Calculated properties

| Formula | Space group | Case | Functional | Remark | Result |
|---|---|---|---|---|---|
| diamond (C) | - | point defect Au_{C}, spin state with total moment 2 μB for defect charge +1 and 3 μB for defect charge 0 | HSE06 hybrid DFT | the spin is unsure; such energies were too low in their lab check | vertical emission energy for radiative capture of an electron by the defect in charge state +1 3.44 eV; vertical photoionization energy for electron emission from charge state 0 3.78 eV; vertical emission energy for radiative hole capture at charge state 0 1.51 eV; optical ionization energy (vertical) for hole detrapping from charge +1 1.85 eV |
| anatase TiO2 | - | point defect N_{O}, spin state with total moment 2 μB for defect charge +3 and 1 μB for defect charge +2, metastable form of the defect at charge +2 | HISS | one charge is never the lowest (negative U); such values missed their lab check | vertical emission energy for radiative capture of an electron by the defect in charge state +3 0.26 eV; vertical photoionization energy for electron emission from charge state +2 3.39 eV |
| wurtzite AlN | P63mc | Ti on Al's site next to interstitial H, net spin 1 μB at charge +1 and 0 μB at charge 0, in a metastable form at charge 0 | DD-r2SCAN | one charge is never the lowest (negative U); a lower electronic state was found; such values missed their lab check | vertical emission energy for radiative capture of an electron by the defect in charge state +1 0.31 eV; vertical photoionization energy for electron emission from charge state 0 2.08 eV; vertical emission energy for radiative hole capture at charge state 0 4.57 eV; optical ionization energy (vertical) for hole detrapping from charge +1 6.34 eV |
| ordered Hf0.5Zr0.5O2 | Pc, No. 7 | point defect S_{O}, O position, neighbour shell 2 Hf + 1 Zr averaging 2.11 Å, spin moment 0 μB at q = +4, 1 μB at q = +3, metastable at q = +4 | DD-r2SCAN | it has rearranged away from the named sites; one charge is never the lowest (negative U); such values missed their lab check | vertical emission energy for radiative capture of an electron by the defect in charge state +4 2.31 eV |
| GaAs | - | point defect As_{i}, spin state with total moment 1 μB for defect charge 0 and 0 μB for defect charge -1, metastable form of the defect at charge 0 | HISS | such values missed their lab check | vertical emission energy for radiative capture of an electron by the defect in charge state 0 0.23 eV; vertical photoionization energy for electron emission from charge state -1 0.96 eV; vertical emission energy for radiative hole capture at charge state -1 0.75 eV; optical ionization energy (vertical) for hole detrapping from charge 0 1.48 eV |
| m-HfO2 | - | (La_{Hf}–Cu_{i}) defect complex, spin state with total moment 0 μB for defect charge 0 and 1 μB for defect charge -1, metastable form of the defect at charge 0 | r2SCAN meta-GGA | one charge is never the lowest (negative U); the host also self-traps holes; such energies were too low in their lab check | vertical emission energy for radiative hole capture at charge state -1 3.12 eV |
| Si | - | (C_{Si}–S_{Si}) defect complex, spin state with total moment 1 μB for defect charge +1 and 0 μB for defect charge 0 | DD-r2SCAN | such values missed their lab check | vertical emission energy for radiative capture of an electron by the defect in charge state +1 0.61 eV; vertical photoionization energy for electron emission from charge state 0 0.83 eV; vertical emission energy for radiative hole capture at charge state 0 0.32 eV; optical ionization energy (vertical) for hole detrapping from charge +1 0.54 eV |
| GaN | - | (Cd_{Ga}–V_{Ga}) defect complex, spin state with total moment 3 μB for defect charge -1 and 2 μB for defect charge -2 | r2SCAN meta-GGA | the spin is unsure; the pair isn't bound at some charges; such energies were too low in their lab check | vertical emission energy for radiative capture of an electron by the defect in charge state -1 0.76 eV; vertical photoionization energy for electron emission from charge state -2 1.47 eV; vertical emission energy for radiative hole capture at charge state -2 0.90 eV; optical ionization energy (vertical) for hole detrapping from charge -1 1.60 eV |
| β-Ga2O3 | - | (N_{O}–V_{O}) defect complex, 4-fold Ga-coordinated O site (mean distance 2.01 Å) and 3-fold Ga-coordinated O site (mean distance 1.87 Å), total magnetic moment 1 μB for q = +2 and 0 μB for q = +1, metastable configuration for q = +1 | r2SCAN meta-GGA | the host also self-traps holes; such energies were too low in their lab check | vertical emission energy for radiative hole capture at charge state +1 0.46 eV; optical ionization energy (vertical) for hole detrapping from charge +2 2.50 eV |
| cubic In2O3 | - | (Ti_{In}–V_{In}) defect complex, In sites: CN = 6 to O, d_avg = 2.18 Å, and CN = 6 to O, d_avg = 2.19 Å, M = 2 μB (q = +2), 1 μB (q = +1) | HSE06 hybrid DFT | the same atoms are lower as another defect; such energies were too low in their lab check | vertical emission energy for radiative capture of an electron by the defect in charge state +2 0.97 eV |